With r2SCAN+rVV10, we obtain for the Ag(001)/P4mm-PbTiO3(001)/Ag(001) junction in short circuit (single-domain slab of 16 cation layers, bottom plane TiO2, top plane PbO, fcc Ag constrained to the slab's in-plane lattice, abrupt contacts, initially downward polarization spontaneously reversed to upward) (remark: not checked against measurements; the electrode is strained by up to 5.0%; sensitive to the k-mesh; a band edge is near the Fermi level in r2SCAN+rVV10, so carriers may spill into the film) an electric displacement field (D) at the film midplane of 73.0 μC/cm².

With r2SCAN+rVV10, we obtain for a tetragonal PbZr0.5Ti0.5O3(001) film (space group P4mm) between two short-circuited LaO-terminated LaNiO3(001) electrodes (thickness 17 cation planes, (Zr,Ti)O2 terminal planes, ordered Zr/Ti alloy, electrode cubic perovskite LaNiO3 matched to the film lattice, ideal abrupt monodomain model) (remark: not checked against measurements; the electrode is strained by up to 5.1%; sensitive to spin; carriers spilled into the film in r2SCAN+rVV10, so barriers and fields reflect a pinned band edge, not the interface) an electric displacement field (D) at the film midplane of 65.8 μC/cm².

Calculations on a short-circuited stack of SrO-terminated SrRuO3(001) bottom electrode, tetragonal P4mm BaTiO3 (001) film and Al(001) top electrode (slab of 17 cation planes, TiO2-terminated, cubic perovskite SrRuO3 and fcc Al strained to fit the film, sharp single-domain model, P directed toward the bottom interface) with r2SCAN+rVV10 (remark: not checked against measurements; an electrode reconstructed; sensitive to spin; carriers spilled into the film in r2SCAN+rVV10, so barriers and fields reflect a pinned band edge, not the interface) yield an electric displacement field (D) at the film midplane of 38.2 μC/cm².

With r2SCAN+rVV10, we obtain for a shorted metal/AlN/metal structure ((0001)-oriented wurtzite film, Ru(0001) electrodes) (N = 16 cation planes, hexagonal close-packed Ru strained to the film, sharp interfaces, monodomain) (remark: not checked against measurements; sensitive to the k-mesh) an electric displacement field (D) at the film midplane of 135.4 μC/cm².